Computed values

At the ωB97X-D3(BJ) level, gaseous MoCl2Br3⁻ (triplet, anion of: tribromodichloromolybdenum) shows a largest Br-Mo-Cl angle of 120 degrees and a Cl-Mo-Cl angle of 120 degrees.